amorphous Si17.6Al11.3Zr6.3O64.8
functional: DFT-r2SCAN
remark: a learned potential made the glass
static dielectric constant: 7.19